{"formula": "CaCuSn", "sg": "P-62m", "xc": "DFT-HSE06", "remark": "doubtful: it includes the strain energy of another functional's geometry", "formation energy per atom [eV/atom]": -0.39}
{"formula": "Ca₂PtO₄(100) slab", "sg": "Pbam, no. 55", "case": "film thickness 5.7 Å", "xc": "DFT-r2SCAN", "computed direct band gap [eV]": 0.762}
{"formula": "tetragonal scheelite BiVO4", "sg": "I41/a", "case": "Mn substituting for V, 1 in 4", "xc": "TPSSh", "computed maximum gap around the Fermi energy [eV]": 2.211, "computed energy separation between the highest filled and lowest empty states [eV]": 2.211, "total magnetic moment per cell [μ_B]": 2, "largest on-site spin moment [μ_B]": 1.645}
{"formula": "SrMgAu₂Zn", "sg": "C2, no. 5", "xc": "DFT-PBEsol", "cell parameter a [angstrom]": 5.917, "unit-cell edge length b [angstrom]": 12.34, "unit-cell parameter c [angstrom]": 4.033, "mass density [g/cc]": 8.791, "avg. NN distance rNN [angstrom]": 2.732, "average distance d_avg from Au to the 5 nearest atoms [angstrom]": 2.787}
{"formula": "AgAlS₂(010) slab", "sg": "Pna2₁, no. 33", "case": "film thickness 15.7 Å", "xc": "DFT (LDA)", "ionization energy [eV]": 6.30}
{"formula": "Ti₃Nb₃Al₁₀", "sg": "Cmmm, no. 65", "case": "neutral Al-site vacancy (V_Al) (next to 6 Al, 2 Nb and 4 Ti), supercell size: 32 atoms", "xc": "HISS", "mean density of states in a window of roughly ±0.4 eV centred on EF [states/eV per atom]": 0.386}
{"formula": "InAl5N5P", "sg": "Cm", "case": "neutral Li interstitial, 36-atom cell, from the pure elements", "xc": "DFT-HSE06", "remark": "doubtful: it includes the strain energy of another functional's geometry", "defect formation energy [eV]": 1.66}
{"formula": "ordered Sn₀.₁₈₇₅Ge₀.₁₈₇₅Si₀.₆₂₅", "sg": "Cm, no. 8", "case": "neutral Sn interstitial (Snᵢ), supercell size: 32 atoms", "xc": "DFT-r2SCAN", "largest atomic shift in the host crystal [angstrom]": 2.516}
{"formula": "ZrTaC2", "sg": "Pmmn", "case": "(010) surface, 4.6 Å film", "xc": "optB88-vdW", "work function [eV]": 3.18}
{"formula": "ScBi₂S₄Cl(010) slab", "sg": "C2/m, no. 12", "case": "film thickness 7.8 Å", "xc": "HISS", "ionization energy [eV]": 7.22}
{"formula": "Ca₃Mg₂AgTl₆Al₃", "sg": "F222, no. 22", "xc": "SevenNet-l3i5 (machine-learned potential)", "remark": "doubtful: it relaxed to a cell whose proportions differ from the given one's by over 8%", "frequency of the highest optical mode at Γ in the computed cell [cm^-1]": 233.8}
{"formula": "Zr₃Ti₃GeSi₂", "sg": "P-62m, no. 189", "xc": "MS-B86bl", "remark": "doubtful: it includes the strain energy of another functional's geometry", "formation energy per atom [eV/atom]": -0.79}
{"formula": "TiNbWAl(110) slab", "sg": "F-43m, no. 216", "case": "film thickness 6.7 Å", "xc": "DFT (LDA)", "computed VBM–CBM gap [eV]": 0.00}
{"formula": "Hf₂Rh₆C(111) slab", "sg": "Fm-3m, no. 225", "case": "film thickness 9.2 Å", "xc": "DFT-r2SCAN", "work function [eV]": 5.16}
{"formula": "SiSTe", "sg": "P2₁/c, no. 14", "case": "nanosheet, number of layers: 1", "xc": "r2SCAN+D3(BJ)", "E_vac − E_CBM [eV]": 3.45}
{"formula": "CaMg₆Cu₆", "sg": "C2/m, no. 12", "case": "neutral Cu-site vacancy (V_Cu) (site 1 of 2), supercell size: 26 atoms, reference: pure elements", "xc": "DFT-r2SCAN", "defect formation energy [eV]": 1.05}
{"formula": "Ba2ZnBiSb", "sg": "Cmc21", "xc": "DFT-r2SCAN", "excess enthalpy over a mechanical mixture of Cmc21 Ba₂ZnBi₂ and Cmc21 Ba₂ZnSb₂ [meV per atom]": -0.413}
{"formula": "Co₂NiPt₇Pd₂", "sg": "I4mm, no. 107", "xc": "PBEsol+DMFT", "highest long-lived on-site d-electron moment in the paramagnetic (PM) phase [μ_B]": 1.537, "largest instantaneous d-shell moment m_inst [μ_B]": 1.920, "effective mass enhancement": 2.383}
{"formula": "La4N2O3", "sg": "C2/m", "xc": "DFT-PBEsol", "lowest zone-centre optic mode frequency (negative when imaginary) [cm^-1]": 67.39}
{"formula": "CuO", "sg": "I4/m, no. 87", "case": "Ag substitutional on Cu (Ag_Cu), substituted fraction x = 1/16", "xc": "DFT-PBEsol", "mean density of states in a window of roughly ±0.4 eV centred on EF [states/eV per atom]": 0.525}
{"formula": "BaCaIrGa(11-20) slab", "sg": "R3m, no. 160", "case": "film thickness 8.6 Å", "xc": "DFT-HSE06", "computed VBM–CBM gap [eV]": 0.00}
{"formula": "TiCoAl₂", "sg": "R-3m, no. 166", "xc": "DFT-HSE06", "mean density of states in a window of roughly ±0.2 eV centred on EF [states/eV per atom]": 0.402, "electron spin polarization in an energy window around EF [%]": -14.28, "largest on-site spin moment [μ_B]": 1.846}
{"formula": "Pd₈Al₂Sb(100) slab", "sg": "C2/m, no. 12", "case": "film thickness 13.2 Å", "xc": "DFT-r2SCAN", "computed VBM–CBM gap [eV]": 0.00}
{"formula": "BiAl2BO6", "sg": "C2", "xc": "DFT-PBEsol", "compression modulus [GPa]": 92}
{"formula": "WMoSTe3", "sg": "P21/m", "case": "sheet, 1 layer", "xc": "TPSS", "remark": "doubtful: it includes the strain energy of another functional's geometry", "formation energy per atom [eV/atom]": -0.30}
{"formula": "SrZn₂Ge₂(100) slab", "sg": "P4/nmm, no. 129", "case": "film thickness 6.5 Å", "xc": "HSE12s", "remark": "doubtful", "mean density of states in a window of roughly ±0.2 eV centred on EF [states/eV per atom]": 0.381}
{"formula": "Sn₃CuO₄", "case": "P substitutional on O (P_O) (next to 4 Sn) in a sheet, substituted fraction x = 1/16", "xc": "DFT-r2SCAN", "cell parameter a [angstrom]": 3.894, "unit-cell edge length b [angstrom]": 7.481, "z_max − z_min of the atomic positions [angstrom]": 2.601, "mean distance between the dopant and its 4 nearest neighbours [angstrom]": 2.578, "areal strain based on area per atom [%]": 2.376}
{"formula": "CoNi₃", "sg": "P-6m2, no. 187", "case": "neutral antisite Ni on the Co sublattice (Ni_Co), supercell size: 36 atoms", "xc": "DFT-PBEsol", "mean density of states in a window of roughly ±0.4 eV centred on EF [states/eV per atom]": 1.347, "electron spin polarization in an energy window around EF [%]": -70.28, "total magnetic moment per cell [μ_B]": 31.64, "largest on-site spin moment [μ_B]": 1.741}
{"formula": "Ti₃Ta₃C₄Si₂", "sg": "P-3m1, no. 164", "case": "neutral antisite Ti on the Ta sublattice (Ti_Ta) (3-fold site), supercell size: 48 atoms", "xc": "DFT-HSE06", "mean density of states in a window of roughly ±0.4 eV centred on EF [states/eV per atom]": 0.266}
{"formula": "SrMgRh2Ge2", "sg": "P4mm", "case": "neutral Rh vacancy, 24-atom cell, from the pure elements", "xc": "DFT-PBEsol", "defect formation energy [eV]": 1.92}
{"formula": "Au₂Zn₃(11-20) slab", "sg": "P-3m1, no. 164", "case": "film thickness 8.6 Å", "xc": "DFT-r2SCAN", "avg. NN distance rNN [angstrom]": 2.574, "z_max − z_min of the slab's atomic positions [angstrom]": 6.750, "shortest nearest-neighbor distance [angstrom]": 2.543}
{"formula": "HfTi₄Mo₃Si₈", "sg": "Pmm2, no. 25", "case": "In substitutional on Si (In_Si) (site 2 of 4), substituted fraction x = 1/16", "xc": "DFT-r2SCAN", "mean density of states in a window of roughly ±0.4 eV centred on EF [states/eV per atom]": 0.531}